HSE gives Pb3Cd2Te5 in #166 a theoretical direct band gap of 1.274 eV. HISS gives Ni7Ge in #187 (remark: doubtful: the cell isn't fully relaxed) a theoretical bandgap of 0.00 eV. vdW-DF-cx predicts that Hf2ZrSnSe8 in C2/m has a ΔHf of -1.11 eV atom⁻¹. GGA-PBEsol predicts that Mo6Ru7 in #166 has a wavenumber of the lowest-lying optical phonon at the Brillouin zone centre (negative if imaginary) of -60.67 cm⁻¹. SCAN gives Au2HgSnS2Te2 in #42 (remark: doubtful: it includes the strain energy of another functional's geometry) a ΔHf of -0.11 eV atom⁻¹. GGA-PBEsol predicts that Ba2HfBiO6 in #14 (on the lattice of Sr2HfBiO6) has an average nearest-neighbor distance ⟨dNN⟩ of 2.168 Å and a mean bond length between the Ba site and its 8 nearest neighbours of 2.827 Å. optB88-vdW predicts that Ca3PClBr2 in #123 (on the lattice of Ca3AsClBr2) has an electron effective mass m* of 0.42 m0. GGA-PBEsol gives NdPt2SiGe in I4mm (+2.4% shear strain between [001] and [100]) a spin polarization near the Fermi level of 50.24 %, a largest local spin magnetic moment μ_spin of 3.035 μB, an energy relative to the unstrained structure of 1.584 meV atom⁻¹ and a tangential stress of 1.373 GPa. GAM gives Ti3VS3Se5 in P3m1 a spin polarization near the Fermi level of 8.94 % and a largest local spin magnetic moment μ_spin of 1.374 μB. r²SCAN predicts that CaLaGeSn in Amm2 has a shear sound speed (polycrystalline) of 2.517 km s⁻¹ and a Debye temperature derived from elastic moduli of 271.7 K. PET-OMat-S (machine-learned potential) predicts that InGa3P2Sb2 in #9 has a volume per atom of 26.8 A^3/atom. GGA-PBEsol gives molybdenum phosphide (MoP) in #109 a D(E) averaged from about 0.2 eV below to about 0.2 eV above EF of 0.595 states/eV per atom and a mean carrier speed at the Fermi energy of 4.075 10⁵ m/s.